PBEsol predicts that the (11-20) surface of In4GaP3As2 (space group R3m) (8.3 Å film) has a surface energy of 0.57 J/m².